Calculated properties

r²SCAN+rVV10 on rev-vdW-DF2 geometries run on pristine W(110), ordered monolayer of the alkyne C6H10 (R-C≡CH → RCC* + ½ H2, R = butyl), 4.04 molecules per nm², 2 per cell (remark: not checked against measurements) finished: ΔE_rxn per molecule (vs uncoated surface + gas, negative if favourable) = -4.29 eV, bare-substrate work function = 5.02 eV
r²SCAN+rVV10 on rev-vdW-DF2 geometries run on clean Cu2O(111), ordered monolayer of the sulfonic acid C8H18O3S (R-SO3H → RSO3* + H*, R = octyl, H* on a surface anion), 4.84 molecules per nm², 3 per cell (remark: not checked against measurements; a non-stoichiometric surface may be more stable; not every molecule is bonded to the surface; protons moved, so the layer isn't quite the equation's product; includes a rearrangement of the surface) finished: ΔE_rxn per molecule (vs uncoated surface + gas, negative if favourable) = -2.32 eV
rev-vdW-DF2 run on clean TiO2 anatase (101), ordered monolayer of the phosphonic acid C12H27O3P (R-PO(OH)2 → RPO3H* + H*, R = dodecyl, H* on a surface anion), 5.17 molecules per nm², 2 per cell (remark: not checked against measurements; protons moved, so the layer isn't quite the equation's product) finished: ΔE_rxn per molecule (vs uncoated surface + gas, negative if favourable) = -2.81 eV, reaction energy per unit area relative to the uncoated surface and gas-phase molecules (negative = favorable) = -14.5 eV/nm²
rev-vdW-DF2 run on clean TiN(100), ordered monolayer of the thiol C2H6S (R-SH → RS* + ½ H2, R = ethyl), 4.48 molecules per nm², 2 per cell (remark: not checked against measurements) finished: ΔE_rxn per molecule (vs uncoated surface + gas, negative if favourable) = -1.25 eV, reaction energy per unit area relative to the uncoated surface and gas-phase molecules (negative = favorable) = -5.6 eV/nm², bare-substrate work function = 3.18 eV